First-principles data

MgCd2Se3 (Imm2) by r2SCAN+rVV10 → distance to the next valence band 0.00 eV